Computed values

a free-standing (101) film of 8 cation layers cut from polar orthorhombic (Pca21) ZrO2, polar axis c, with 2 × (OH⁻ added on the positive face and H⁺ added on the negative face) per 37 Å² cell by r2SCAN+rVV10 (remark: not checked against measurements; it may have no barrier to the lower form; only metastable) => mean cation Bader charge in cation layer 1 (counted from the polarization's positive face) 2.63 e, mean cation Bader charge in cation layer 2 (counted from the polarization's positive face) 2.67 e, mean cation Bader charge in cation layer 3 (counted from the polarization's positive face) 2.68 e, mean cation Bader charge in cation layer 4 (counted from the polarization's positive face) 2.68 e, mean cation Bader charge in cation layer 5 (counted from the polarization's positive face) 2.68 e, mean cation Bader charge in cation layer 6 (counted from the polarization's positive face) 2.68 e
a free-standing (210) film of 3 cation layers cut from antipolar orthorhombic (Pbca) HfO2, indexed on a 10.0 × 5.2 × 5.0 Å cell, bare by r2SCAN+rVV10 (remark: not checked against measurements; it may have no barrier to the lower form; only metastable) => mean cation Bader charge in cation layer 1 (counted from the face with the higher vacuum level) 2.58 e, mean cation Bader charge in cation layer 2 (counted from the face with the higher vacuum level) 2.64 e, mean cation Bader charge in cation layer 3 (counted from the face with the higher vacuum level) 2.57 e
free-standing (001) slab of monoclinic (P21/c) Hf₀.₅Zr₀.₅O₂ with 6 cation layers, Hf and Zr alternating plane by plane, 1 surface O swapped for 2 Cl apiece on each side of a cell of area 27 Å² by r2SCAN+rVV10 (remark: not checked against measurements) => mean cation Bader charge in cation layer 1 (counted from the face with the higher vacuum level) 2.58 e, mean cation Bader charge in cation layer 2 (counted from the face with the higher vacuum level) 2.66 e, mean cation Bader charge in cation layer 3 (counted from the face with the higher vacuum level) 2.66 e, mean cation Bader charge in cation layer 4 (counted from the face with the higher vacuum level) 2.66 e, mean cation Bader charge in cation layer 5 (counted from the face with the higher vacuum level) 2.66 e, mean cation Bader charge in cation layer 6 (counted from the face with the higher vacuum level) 2.58 e
unsupported (001) slab of rutile TiO₂ (space group P42/mnm) containing 10 cation layers, 2×2 supercell, 12 H₂O adsorbed on each surface per 84 Å² cell by r2SCAN+rVV10 (remark: not checked against measurements; some molecules are loosely bound and turn easily; sensitive to the arrangement of H) => mean cation Bader charge in cation layer 1 (counted from the face with the higher vacuum level) 2.37 e, mean cation Bader charge in cation layer 2 (counted from the face with the higher vacuum level) 2.37 e, mean cation Bader charge in cation layer 3 (counted from the face with the higher vacuum level) 2.36 e, mean cation Bader charge in cation layer 4 (counted from the face with the higher vacuum level) 2.37 e, mean cation Bader charge in cation layer 5 (counted from the face with the higher vacuum level) 2.37 e, mean cation Bader charge in cation layer 6 (counted from the face with the higher vacuum level) 2.37 e